Calculated properties

r2SCAN predicts that a Si dangling bond (backed by three O) with P in place of the Si near the interface of SiO2 on Si(001) (model 2) (2.6 Å into the amorphous SiO2 from interface 1) (remark: one site in one model; not checked against measurements) has a passivation reaction energy (negative if exothermic) exchanging atoms with black P and Si (Fermi level at mid-gap of Si) of 0.66 eV.
HISS gives a Si dangling bond (backed by two Si and one Ge, a model of the Pb1 centre) with P in place of the Si near the interface of Si₀.₇₅Ge₀.₂₅(001)/SiO₂ interface with Si₀.₇₅Ge₀.₂₅ pseudomorphically strained to Si (in the Si₀.₇₅Ge₀.₂₅, 1.0 Å away from interface 1) (remark: one site in one model; not checked against measurements) a passivation reaction energy (negative if exothermic) exchanging atoms with black P and Si (Fermi level at mid-gap of Si0.75Ge0.25) of -1.55 eV.